Computed values

PrRh6Ge4 (P-6m2, hexagonal), hydrogen interstitial by r²SCAN (remark: 4f moments left out) => binding energy E_b of one inserted H atom -0.38 eV, relaxation volume of one H interstitial 2.8 Å^3, change in total magnetic moment of the cell on adding one H atom 0.00 Bohr magnetons
Sr3SbBO3 (P63/mmc, hexagonal) by r²SCAN+rVV10 => crystal density 4.41 g/cc, decomposition energy ΔE_d (compound minus competing phases) -52 meV/atom, cohesion energy 5.55 eV per atom
GeS (P63mc, hexagonal) by r²SCAN+D4 => ΔH_f -0.26 eV per atom; vs lab value: GeS (Pnma): formation enthalpy -69 kJ/mol, or -0.358 eV/atom (298 K)
Y2TiSnO7 (Imma, orthorhombic) by an optimally tuned hybrid (PBE-based, with a spin-orbit correction) => computed energy difference ΔE_g between the smallest direct and fundamental band gaps using the optimally tuned (OT) hybrid 0.22 eV
GaSb, doped with 10^18.92 cm⁻³ Cd, grown at 400 °C with anion share 0.5 by VASP (PBEsol with hybrid band edges) (remark: in holes, at the solubility limit) => log10 of the maximum achievable doping in cm⁻³ 19.14
half-Heusler HfIrSb by r²SCAN+D4 => ΔH_f -1.04 eV per atom
Cu2SiSe3 (Cc, monoclinic) by r²SCAN+rVV10 => crystal density 5.32 g/cc, decomposition energy ΔE_d (compound minus competing phases) 17 meV/atom, cohesion energy 3.87 eV per atom; vs lab value: density 5.237 g/cm³ (β, monoclinic, X-ray density)
Ti3Ta2Al3 (P63/mcm, hexagonal) by r²SCAN => crystal density 7.03 g/cc, cohesion energy 5.34 eV per atom, density of states at the Fermi energy 0.44 per eV per atom